Calculated properties

compound	case	functional	Hirshfeld atomic charge of Ti [e]	Hirshfeld (stockholder) charge on the ethenyl ligand [e]	minimum Hirshfeld charge of any NMe2 ligand [e]	max q$_{Hirshfeld}$(NMe2 ligand) [e]	Hirshfeld spin density on Ti	Hirshfeld spin population of the vinyl group
gaseous Ti(vinyl)(NMe2)3⁻	doublet, anion of: tris(dimethylamido)(vinyl)titanium	ωB97X-D3(BJ)	0.42	-0.41	-0.34	-0.32	0.86	0.06